At the DFT (LDA) level, an isolated sheet of I shows a density of states within about 0.4 eV of the Fermi level of 0.504 states/eV per atom.
At the DFT-r2SCAN level, trigonal Al2Ta3Ti3C4 in P-3m1 shows a density of states within about 0.4 eV of the Fermi level of 0.299 states/eV per atom.
At the vdW-DF-cx level, monoclinic Cu8Cs3Se6 in C2/m (biaxial ε∥ = +1%, (001) plane) (remark: doubtful) shows a density of states within about 0.4 eV of the Fermi level of 0.240 states/eV per atom.
According to DFT-PBE, tetragonal Cu2Ca3O4Cl2 in I4/mmm (remark: doubtful) has a density of states within about 0.4 eV of the Fermi level of 0.148 states/eV per atom.
At the DFT-r2SCAN level, Ta3NbS4Se4 in P3m1 (remark: doubtful) shows a density of states within about 0.4 eV of the Fermi level of 0.626 states/eV per atom.
At the DFT-PBE level, monoclinic Ni2CuO3 in C2/m (uniaxial strain ε = -2.4% along [001]) shows a density of states within about 0.4 eV of the Fermi level of 0.470 states/eV per atom, a spin polarisation near the Fermi level of -7.23 % and a largest spin moment on one atom of 1.297 μB.
According to RPBE, cubic Os2RbO6 in Fd-3m has a density of states within about 0.4 eV of the Fermi level of 0.606 states/eV per atom.
According to DFT (LDA), rhombohedral NiTlO3 in R3c has a density of states within about 0.4 eV of the Fermi level of 0.446 states/eV per atom and a largest spin moment on one atom of 0.000 μB.
At the DFT-r2SCAN level, perovskite VSrO3 (ferromagnetic) shows a density of states within about 0.4 eV of the Fermi level of 0.306 states/eV per atom and a spin polarisation near the Fermi level of 88.82 %.
At the DFT (LDA) level, trigonal PbSi3C3Sn in P3m1 (uniaxial strain ε = +1.5% along [11-20]) (remark: doubtful: the cells may differ in a second way, such as a distortion that only some of them made, so their differences needn't come from the stated change) shows a density of states within about 0.4 eV of the Fermi level of 0.208 states/eV per atom.
At the DFT-PBE level, Cu8SbAs3 in Amm2 (+0.5% biaxial strain in the (010) plane) shows a density of states within about 0.4 eV of the Fermi level of 0.332 states/eV per atom, an energy relative to the unstrained cell of 0.351 meV/atom and a mean in-plane stress, positive in tension of 0.740 GPa.
At the DFT-PBEsol level, orthorhombic Ni2PAs in Amm2 (biaxial ε∥ = -0.5%, (001) plane) shows a density of states within about 0.4 eV of the Fermi level of 0.531 states/eV per atom, an energy relative to the unstrained cell of 0.493 meV/atom and a mean in-plane stress, positive in tension of -1.104 GPa.
According to DFT-PBE, PdNi2 in I4/mmm (no spin) (remark: doubtful) has a density of states within about 0.4 eV of the Fermi level of 2.045 states/eV per atom.
At the DFT-PBE level, Ta3Nb4N7 in C2/m (at 1.5 GPa) shows a density of states within about 0.4 eV of the Fermi level of 0.386 states/eV per atom.
According to BLYP, hexagonal TiZrAs2 in P-6m2 (27% unlike-species pairs, P-6m2 ordering) has a density of states within about 0.4 eV of the Fermi level of 0.547 states/eV per atom.
According to DFT-PBE, orthorhombic FeInLi2Se4 in F222 has a density of states within about 0.4 eV of the Fermi level of 0.458 states/eV per atom and a largest spin moment on one atom of 3.311 μB.
At the DFT-r2SCAN level, trigonal CrNbW2N4 in P3m1 (biaxial ε∥ = -2%, (0001) plane) shows a density of states within about 0.4 eV of the Fermi level of 0.434 states/eV per atom, an energy relative to the unstrained cell of 19.27 meV/atom and a mean in-plane stress, positive in tension of -16.42 GPa.
According to PW91, monoclinic VGaTe4 in P2/m (uniaxial strain ε = -0.5% along [001]) has a density of states within about 0.4 eV of the Fermi level of 0.566 states/eV per atom and a largest spin moment on one atom of 1.597 μB.
At the MS2 level, orthorhombic Ti2ZrN3 in Fmmm shows a density of states within about 0.4 eV of the Fermi level of 0.376 states/eV per atom.
At the DFT (LDA) level, orthorhombic NiPtFeMn in Pmmm shows a density of states within about 0.4 eV of the Fermi level of 0.973 states/eV per atom and a largest spin moment on one atom of 3.040 μB.
According to DFT-r2SCAN, MoWN2 in P3m1 (+1% biaxial strain in the (10-10) plane) has a density of states within about 0.4 eV of the Fermi level of 0.456 states/eV per atom.
According to DFT-r2SCAN, hexagonal SnFe2Si in P-6m2 (under 9 GPa) has a density of states within about 0.4 eV of the Fermi level of 0.601 states/eV per atom, a spin polarisation near the Fermi level of -21.24 % and a largest spin moment on one atom of 1.896 μB.
At the DFT-PBE level, α-AlTi3C2 (biaxial ε∥ = -3%, (0001) plane) (remark: doubtful: the average over energy may be far from the value at the Fermi level itself, and can even change the other way) shows a density of states within about 0.4 eV of the Fermi level of 0.352 states/eV per atom.
According to PW91, tetragonal Mo in I4/mmm has a density of states within about 0.4 eV of the Fermi level of 0.939 states/eV per atom.
At the DFT (LDA) level, orthorhombic Al8Cu3Pt in C222 shows a density of states within about 0.4 eV of the Fermi level of 0.370 states/eV per atom.
At the PBE+D3(BJ) level, trigonal Mo2WNbS8 in P3m1 (biaxial ε∥ = +2%, (0001) plane) (remark: doubtful) shows a density of states within about 0.4 eV of the Fermi level of 0.190 states/eV per atom.
According to PBE+D3(BJ), Al3B5As8 in Pm (at 1.5 GPa) has a density of states within about 0.4 eV of the Fermi level of 0.230 states/eV per atom.
At the rev-vdW-DF2 level, trigonal Al10NbTa in P312 (biaxial ε∥ = +1.5%, (0001) plane) (remark: doubtful) shows a density of states within about 0.4 eV of the Fermi level of 0.472 states/eV per atom.
According to PBE+D3, monoclinic B6N5P in Cm has a density of states within about 0.4 eV of the Fermi level of 0.102 states/eV per atom.
At the PBE+D3(BJ) level, trigonal VHfSSe3 in P3m1 (+1% [1-100] uniaxial strain, lateral dimensions fixed) shows a density of states within about 0.4 eV of the Fermi level of 0.439 states/eV per atom, a spin polarisation near the Fermi level of 59.79 %, a largest spin moment on one atom of 1.170 μB, an energy relative to the unstrained cell of 0.622 meV/atom and a uniaxial stress, positive in tension of 1.113 GPa.
At the WC level, hexagonal NbTaCN in P-6 (uniaxial strain ε = +2% along [0001]) shows a density of states within about 0.4 eV of the Fermi level of 0.354 states/eV per atom.
At the rSCAN level, HfV3Si8 in Amm2 (-1.5% uniaxial strain along [001]) shows a density of states within about 0.4 eV of the Fermi level of 0.480 states/eV per atom.